Simulation summary

crystal & system & theory & remark & projectile kinetic energy at 142.7 fs [eV] & projectile kinetic energy at 172.7 fs [eV] & projectile kinetic energy at 244.7 fs [eV] & projectile kinetic energy at 316.7 fs [eV] & projectile kinetic energy at 388.7 fs [eV] & projectile kinetic energy at 460.7 fs [eV] \\
\hline
clean Pt(111) surface & one impact of a neutral 4 eV Xe atom, incident at 45° from the normal, on a line that passes 1.84 Å from Pt at the top and 1.91 Å from Pt at the top, slab at 0 K, depths below the host's highest atom, negative above it & r2SCAN molecular dynamics & one trajectory, not a mean & 2.34 & 2.23 & 2.58 & 2.63 & 2.59 & 2.55 \\